Calculated properties

When Sc2CuGe3 in P-6m2 is calculated with DFT (PBEsol), the density of electronic states g(E) within roughly 0.2 eV on either side of the Fermi level is 0.426 states/eV per atom. We ran M11-L on orthorhombic NbMo in Cmmm, no. 65 and found that its density of electronic states g(E) within roughly 0.2 eV on either side of the Fermi level is 0.775 states/eV per atom and its avg. Fermi velocity v<sub>F</sub> is 6.100 10⁵ m/s. When monoclinic TaW<sub>2</sub>Ti<sub>4</sub>V<sub>2</sub> in C2/m, no. 12 is calculated with r2SCAN meta-GGA, the density of electronic states g(E) within roughly 0.2 eV on either side of the Fermi level is 1.218 states/eV per atom. We ran M06-SX on Mg2LaInSi in I4mm and found that its density of electronic states g(E) within roughly 0.2 eV on either side of the Fermi level is 0.393 states/eV per atom. We ran TM on HfV2SiC4 in P3m1 (at 4 GPa) and found that its density of electronic states g(E) within roughly 0.2 eV on either side of the Fermi level is 0.600 states/eV per atom. We ran MS-B86bl on orthorhombic Ca<sub>2</sub>AuZn<sub>2</sub> in Immm, no. 71 and found that its density of electronic states g(E) within roughly 0.2 eV on either side of the Fermi level is 0.578 states/eV per atom. We ran r2SCAN meta-GGA on trigonal Ni<sub>3</sub>Pd<sub>2</sub>Cu in P-3m1, no. 164 (at 3 GPa) and found that its density of electronic states g(E) within roughly 0.2 eV on either side of the Fermi level is 0.693 states/eV per atom, its spin polarization around the Fermi energy is -57.51 % and its largest local magnetic moment (spin contribution) is 0.975 μB. We ran DFT (PBEsol) on rhombohedral AuAg<sub>6</sub> in R-3m, no. 166 (at 5 GPa) and found that its density of electronic states g(E) within roughly 0.2 eV on either side of the Fermi level is 0.268 states/eV per atom. When WMn2AlB4 in Pmmm (on the lattice of CrMn2AlB4) is calculated with DFT-LDA, the density of electronic states g(E) within roughly 0.2 eV on either side of the Fermi level is 0.607 states/eV per atom, the spin polarization around the Fermi energy is 37.71 % and the largest local magnetic moment (spin contribution) is 0.592 μB. We ran rev-vdW-DF2 on tetragonal WPBi in I4/mmm, no. 139 and found that its density of electronic states g(E) within roughly 0.2 eV on either side of the Fermi level is 0.519 states/eV per atom. We ran DFT (PBEsol) on ZrAu3 in Pmmn (+1.5% biaxial strain in the (010) plane) and found that its density of electronic states g(E) within roughly 0.2 eV on either side of the Fermi level is 0.505 states/eV per atom, its elastic strain energy is 5.128 meV/atom and its ⟨σ<sub>∥</sub>⟩ (tension positive) is 3.154 GPa. We ran DFT (PBEsol) on cubic Pt<sub>6</sub>GaSn in Fm-3m, no. 225 (at 12 GPa) and found that its density of electronic states g(E) within roughly 0.2 eV on either side of the Fermi level is 0.460 states/eV per atom. When hexagonal MnS<sub>2</sub> in P6<sub>3</sub>mc, no. 186 is calculated with optPBE-vdW, the density of electronic states g(E) within roughly 0.2 eV on either side of the Fermi level is 0.301 states/eV per atom, the spin polarization around the Fermi energy is -21.31 % and the largest local magnetic moment (spin contribution) is 2.889 μB. In experiments on MnS2 (pyrite, Pa-3), the ordered moment is 5 μB (for Mn). We ran r2SCAN-L on orthorhombic V<sub>3</sub>B<sub>4</sub> in Immm, no. 71 and found that its density of electronic states g(E) within roughly 0.2 eV on either side of the Fermi level is 0.417 states/eV per atom. We ran DFT (PBEsol) on monoclinic Ca<sub>2</sub>Ru<sub>2</sub>N<sub>3</sub> in C2/m, no. 12 and found that its density of electronic states g(E) within roughly 0.2 eV on either side of the Fermi level is 0.669 states/eV per atom. When hexagonal ScPd<sub>2</sub>Al<sub>3</sub> in P6/mmm, no. 191 is calculated with r2SCAN-L, the density of electronic states g(E) within roughly 0.2 eV on either side of the Fermi level is 0.435 states/eV per atom. We ran r2SCAN+rVV10 on tetragonal CaScSb<sub>2</sub> in I4/mmm, no. 139 (+2.4% biaxial strain in the (001) plane) and found that its density of electronic states g(E) within roughly 0.2 eV on either side of the Fermi level is 0.668 states/eV per atom and its ⟨σ<sub>∥</sub>⟩ (tension positive) is 2.057 GPa. When orthorhombic Mg<sub>2</sub>Ge<sub>3</sub> in Pnnm, no. 58 is calculated with DFT-LDA, the density of electronic states g(E) within roughly 0.2 eV on either side of the Fermi level is 0.336 states/eV per atom. We ran mBEEF on LaFeCuAl5 in Imm2 (+4.5% shear strain between [001] and [010]) and found that its density of electronic states g(E) within roughly 0.2 eV on either side of the Fermi level is 0.485 states/eV per atom. We ran r2SCAN meta-GGA on tetragonal IrRh<sub>6</sub>In in P4/mmm, no. 123 (remark: doubtful: the average over energy may be far from the value at the Fermi level itself, and can even change the other way) and found that its density of electronic states g(E) within roughly 0.2 eV on either side of the Fermi level is 0.834 states/eV per atom. When tetragonal SrMg<sub>4</sub>Ag<sub>5</sub> in P4/mmm, no. 123 is calculated with N12 (remark: doubtful), the density of electronic states g(E) within roughly 0.2 eV on either side of the Fermi level is 0.420 states/eV per atom. We ran DFT (PBEsol) on cubic PuRh<sub>3</sub> in Pm-3m, no. 221 (+2% biaxial strain in the (110) plane) and found that its density of electronic states g(E) within roughly 0.2 eV on either side of the Fermi level is 4.267 states/eV per atom, its avg. Fermi velocity v<sub>F</sub> is 1.003 10⁵ m/s, its elastic strain energy is 12.28 meV/atom and its ⟨σ<sub>∥</sub>⟩ (tension positive) is 6.561 GPa. We ran WC on orthorhombic PtPdHgIn in Pmmm, no. 47 (at 8 GPa) and found that its density of electronic states g(E) within roughly 0.2 eV on either side of the Fermi level is 0.420 states/eV per atom and its avg. Fermi velocity v<sub>F</sub> is 6.906 10⁵ m/s. When trigonal Au<sub>2</sub>SnP<sub>2</sub> in P-3m1, no. 164 is calculated with HSEsol, the density of electronic states g(E) within roughly 0.2 eV on either side of the Fermi level is 0.330 states/eV per atom.